Simulation summary

Formula, Space group, System, Method, Remark, Result
a parallel bilayer of GaS sliding from AbbA BccB to AbbA CaaC stacking, -, "under a vertical pressure of 2 GPa, sites lettered from the bottom, anions in capitals", rev-vdW-DF2, not checked against measurements; this method probably binds layers somewhat too strongly, sliding barrier 28.63 meV per unit cell; sliding barrier per area 2.550 meV/Å²
"SiH2CH3* on Co/Si-terminated CoSi(100) bearing 3.2 pre-adsorbed N,N′-dimethylacetamidinate (Me-amd) ligands per nm²", -, "1.56 nm² cell, Me-amd: N,N'-dimethylacetamidinate", rev-vdW-DF2, the layer has a lower arrangement that the search missed, net Bader charge on the adsorbate -0.18 e; work function change on adsorption 0.28 eV; highest harmonic wavenumber of the adsorbate 3046 cm-1
zirconium mononitride, Fm-3m, "tensile loading in the [221] direction, uniaxial stress state", r2SCAN meta-GGA, -, "transverse strain (along [1-10], at 1% tensile strain) -0.4 %; transverse strain (along [1-10], at 2.5% tensile strain) -0.9 %; transverse strain (along [1-10], at 5% tensile strain) -1.7 %; transverse strain (along [1-10], at 7.5% tensile strain) -2.4 %; transverse strain (along [1-10], at 10% tensile strain) -2.9 %; transverse strain (along [1-10], at 12.5% tensile strain) -3.3 %"
amorphous In-Zn oxide (In:Zn = 1:2), -, "O atom (bonded to 1 In and 3 Zn; 2.67 Å from the defect) at an O vacancy holding two H (charge 0; as two H on metals; the missing O was bonded to 1 In and 3 Zn; nearest metals Zn at 1.9 Å, Zn at 2.0 Å, In at 2.1 Å, Zn at 2.7 Å and Zn at 2.9 Å)", r2SCAN meta-GGA, not checked against measurements; a learned potential made the glass; with the core hole its sign may differ, initial-state O 1s binding-energy shift (relative to its element's mean in the defect-free film) 0.53 eV; initial-state O 1s binding-energy shift (relative to the same atom without the defect) 0.25 eV
third transition state in the aqueous cleavage of the Si-P bond of SiH2(OH)-PH2 (a cluster model of phosphorus-doped silicon) by NH2O⁻, -, "3 further explicit waters, etchant at 1 mol/L, associative path; at this point: H transfer", ωB97M-V/SMD//B3LYP-D4, -, intrinsic atomic orbital charge on the central Si 1.35 e; intrinsic atomic orbital charge on the leaving P -0.49 e
C, Fd-3m, "Re on C's site, charge 0, spin 1/2, about D2d symmetry, nucleus: C with 4 C at 1.51 to 1.56 Å, 2.58 Å from the atom with the most spin, mean of 4 alike", r2SCAN on HSE06 geometries, -, net spin on the atom (in its Voronoi cell) 0.027 electrons
formation of [Au(NO3)2]⁻ from [Au(NO3)(H2O)] and NO3⁻ in aqueous solution with release of H2O, -, "ligand, in any protonation state: nitrate", ωB97M-V/SMD//B3LYP-D4 with 12 explicit outer waters plus a DLPNO-CCSD(T) correction found without them, the same calculation in ωB97M-V/SMD missed its lab check; the method's mean absolute error on like measurements is 2.3 log units, log10 of the binding constant at 25 °C -2.3
"Mo(110), with half a layer of O in threefold hollows (2×1)", -, "surface Mo atom (bonded to O and 10 Mo, and to 2 F of the adsorbate; 1.1 Å below the adsorbate-free surface's top heavy atom) beside reacted ClF3 (split into Cl (on Mo) and 3 × F (on Mo)), coverage 0.89 per nm²", r2SCAN on r2SCAN+rVV10 geometries, other products may be lower, "Bader charge of Mo (ground state) 0.71 e; Bader charge of Mo (with the core hole, counting its charge) 0.26 e"
charge-compensated La/Y co-doped polar orthorhombic HfO2 (Pca2_1) with La on 3.12% and Y on 3.12% of cation sites and vacancies on 1.56% of O sites, -, "zero stress, single Hf30LaYO63 SQS, lowest-energy unconstrained switching path found, 32 f.u. reversed", HSE06 on r2SCAN+rVV10 geometries, not checked against measurements, switching barrier 58.4 meV per formula unit
"initially bare NiAl(110), then modified (added Cl: 4.3 per nm²)", -, "recoil ejection of Al from the surface, kick along the outward normal to the Al atom, which has 6 Al-Ni, 4 Al-Al and 1 Al-Cl bonds to the surface and lies 1.92 Å below the highest atom, 0.92 nm² cell at 0 K", r2SCAN molecular dynamics, "not checked against measurements; it probably has to squeeze past another atom; a weaker kick sends it skimming sideways, and might free it in the end", threshold recoil energy 9.04 eV; ratio of the threshold recoil energy to the frozen-atom removal energy 1.55
Si dangling bond (backed by two Si and one O) with added NH2 near the interface of HfO2/SiO2 on Si(001), -, "depth 0.5 Å in the Si, lower (001) face against SiO2, interface 4", HISS, "one site in one model; the site was built around H, so may be tight; a lower structure may be missing; its depth differs with its charge; not checked against measurements", "passivation reaction energy (negative if exothermic) exchanging atoms with N2 molecules and H2 molecules (Fermi level at mid-gap of Si) -3.02 eV; passivation reaction energy (negative if exothermic) from NH3, releasing 1/2 H2 (Fermi level at mid-gap of Si) -1.79 eV"
"amorphous Si2N2O with 1.7 NH2, 3.4 OH and 3.4 NH per nm²", -, "etch step (*O)Si(OH)3 + H2O(g) → *OH + Si(OH)4(g) (H2O breaking the last Si-O back bond, with a neighbouring group of the surface as the proton's relay; once the site has reacted with 2 H2O), at the Si that starts bonded to O at 1.62, O at 1.62, O at 1.63 and O at 1.63 Å, whose 1.62 Å bond breaks, 1.18 nm² cell", HSE06-D3(BJ)//r2SCAN+rVV10, "its edge-sharing tetrahedra may be unusually reactive; one patch of a glass that a learned potential made; one site of one small amorphous model; the surface is metastable, as it has a lower form", "computed gap of the thin slab with its surface states (after the step, with any gaseous product gone) 5.22 eV; highest occupied level of the slab (after the step, with any gaseous product gone, relative to vacuum) -6.57 eV; lowest unoccupied level of the slab (after the step, with any gaseous product gone, relative to vacuum) -1.35 eV"